DFT results

## AgTaS3 [Cmcm], Mo substituting for Ta, 1 in 6
DFT (PBEsol) results
mean density of states in a window of roughly ±0.4 eV centred on E<sub>F</sub>: 0.148 states/eV per atom

## InGaBAs<sub>3</sub> [P3m1, trigonal], neutral Ga antisite on the In site, supercell of 24 atoms
AM05 results
mean density of states in a window of roughly ±0.4 eV centred on E<sub>F</sub>: 0.064 states/eV per atom

## CaCdBiF [P4/nmm, tetragonal]
DFT (PBEsol) results
mean density of states in a window of roughly ±0.4 eV centred on E<sub>F</sub>: 0.063 states/eV per atom

## ordered Sn<sub>0.25</sub>Ge<sub>0.75</sub> [Cm, monoclinic]
DFT-LDA results
mean density of states in a window of roughly ±0.4 eV centred on E<sub>F</sub>: 0.065 states/eV per atom

## Ti<sub>2</sub>AlGaO<sub>6</sub> [R3, rhombohedral]
AM05 results
mean density of states in a window of roughly ±0.4 eV centred on E<sub>F</sub>: 0.513 states/eV per atom
spin polarisation of the electronic states near the Fermi level: 90.75 %
maximum spin magnetic moment on a single atom: 0.870 μ_B

## Si<sub>5</sub>C [Imm2, orthorhombic]
GFN1-xTB (tight binding) results
mean density of states in a window of roughly ±0.4 eV centred on E<sub>F</sub>: 0.064 states/eV per atom

## Ni<sub>2</sub>P [P31m, trigonal], neutral Ni vacancy (11-fold site), supercell of 27 atoms
DFT (PBE) results
mean density of states in a window of roughly ±0.4 eV centred on E<sub>F</sub>: 0.547 states/eV per atom

## L10 CuNi
DFT (r2SCAN) results
remark: doubtful
mean density of states in a window of roughly ±0.4 eV centred on E<sub>F</sub>: 0.957 states/eV per atom
spin polarisation of the electronic states near the Fermi level: -47.93 %
maximum spin magnetic moment on a single atom: 0.353 μ_B

## YTh<sub>3</sub> [Pm-3m, cubic]
DFT (r2SCAN) results
mean density of states in a window of roughly ±0.4 eV centred on E<sub>F</sub>: 1.447 states/eV per atom
shear modulus (VRH average): 34.51 GPa
Hill Young's modulus E<sub>H</sub>: 84.50 GPa
speed of sound (longitudinal, polycrystalline): 3.103 km/s

## MoOSe [P213]
rev-vdW-DF2 results
remark: doubtful: the average over energy may be far from the value at the Fermi level itself, and can even change the other way
mean density of states in a window of roughly ±0.4 eV centred on E<sub>F</sub>: 0.862 states/eV per atom

## PbSi<sub>2</sub>Ge<sub>3</sub> [P3m1, trigonal], +0.75% biaxial epitaxial strain on (0001), i.e. {111} referred to the cubic parent cell
DFT (PBE) results
mean density of states in a window of roughly ±0.4 eV centred on E<sub>F</sub>: 0.144 states/eV per atom

## TaNb2AsP2 [Cm]
WC results
mean density of states in a window of roughly ±0.4 eV centred on E<sub>F</sub>: 0.239 states/eV per atom

## Nb2SiN [P4/mmm]
DFT (r2SCAN) results
mean density of states in a window of roughly ±0.4 eV centred on E<sub>F</sub>: 0.562 states/eV per atom

## ordered Hf<sub>0.2</sub>Zr<sub>0.8</sub> [P-6m2, hexagonal]
LAK results
mean density of states in a window of roughly ±0.4 eV centred on E<sub>F</sub>: 0.845 states/eV per atom

## CSi<sub>3</sub> [P-4m2, tetragonal]
DFT (PBE) results
mean density of states in a window of roughly ±0.4 eV centred on E<sub>F</sub>: 0.125 states/eV per atom

## L11 PtAg [R-3m, rhombohedral]
DFT (PBEsol) results
remark: doubtful
mean density of states in a window of roughly ±0.4 eV centred on E<sub>F</sub>: 0.477 states/eV per atom

## CaZrCo<sub>4</sub>Si<sub>4</sub> [C2/m, monoclinic]
DFT (PBE) results
mean density of states in a window of roughly ±0.4 eV centred on E<sub>F</sub>: 0.560 states/eV per atom

## MnP-type NiSi [Pnma], Au substituting for Ni, 6.25% Au
rev-vdW-DF2 results
mean density of states in a window of roughly ±0.4 eV centred on E<sub>F</sub>: 0.305 states/eV per atom

## SrPd2Ge2 [I4/mmm]
DFT (PBE) results
mean density of states in a window of roughly ±0.4 eV centred on E<sub>F</sub>: 0.545 states/eV per atom

## TaW3Se8 [Pmm2]
PBE+D3(BJ) results
mean density of states in a window of roughly ±0.4 eV centred on E<sub>F</sub>: 0.258 states/eV per atom

## Mo1 Pd1 S6 Ti1 [Cm]
rev-vdW-DF2 results
mean density of states in a window of roughly ±0.4 eV centred on E<sub>F</sub>: 0.239 states/eV per atom

## Ni3S2 [R32], Cl substituting for S, under -3% of biaxial strain in the (0001) plane, 12.5% Cl
DFT-LDA results
mean density of states in a window of roughly ±0.4 eV centred on E<sub>F</sub>: 0.557 states/eV per atom

## TaWMo<sub>2</sub> [Fm-3m, cubic]
DFT (PBEsol) results
mean density of states in a window of roughly ±0.4 eV centred on E<sub>F</sub>: 0.493 states/eV per atom

## NbMoWS<sub>6</sub> [P1, triclinic]
PBE+D3(BJ) results
remark: doubtful
mean density of states in a window of roughly ±0.4 eV centred on E<sub>F</sub>: 0.322 states/eV per atom